First-principles data

cubic Co (space group No. 225), fluorine hopping between interstitial positions, ferromagnetic phase | r2SCAN on rescaled RPBE geometries (remark: not checked against measurements; this functional tends to overestimate metals' moments) | migration barrier for diffusion in three dimensions (without zero-point energy) 0.88 eV | migration barrier for diffusion in three dimensions (with zero-point energy from RPBE) 0.87 eV
tetragonal CuAl2 (space group No. 140), phosphorus hopping between interstitial positions | r2SCAN+rVV10 on rescaled r2SCAN geometries (remark: not checked against measurements) | migration barrier for diffusion in three dimensions (without zero-point energy) 1.56 eV | migration barrier for diffusion in three dimensions (with zero-point energy from r2SCAN) 1.54 eV
hexagonal Ru (space group No. 194), phosphorus hopping between interstitial positions | RPBE on rescaled r2SCAN geometries (remark: not checked against measurements; the small cell strains the interstitial, raising its energy; the small cell strains the saddle, raising its energy) | migration barrier for diffusion in three dimensions (without zero-point energy) 0.97 eV | migration barrier for diffusion in three dimensions (with zero-point energy from r2SCAN) 0.95 eV
hexagonal Os (space group No. 194), hydrogen hopping between interstitial positions | r2SCAN+rVV10 on rescaled r2SCAN geometries (remark: the same calculation in r2SCAN missed its lab check on activation energies) | migration barrier for diffusion in three dimensions (without zero-point energy) 0.74 eV | migration barrier for diffusion in three dimensions (with zero-point energy from r2SCAN) 0.82 eV